Calculated properties

[PbF(H2O)3]⁺ in aqueous solution, distorted seesaw, singlet
functional: B3LYP-D4/C-PCM with no outer waters
Pb-F distance: 2.193 angstrom
d_min(Pb–OH2): 2.523 angstrom
longest Pb–water bond distance: 2.614 angstrom

aqueous [PbF(OH)(H2O)2] complex, seesaw, S = 0
functional: B3LYP-D4/C-PCM with no outer waters
Pb-F distance: 2.220 angstrom
Pb–OH distance: 2.246 angstrom
d_min(Pb–OH2): 2.695 angstrom
longest Pb–water bond distance: 2.708 angstrom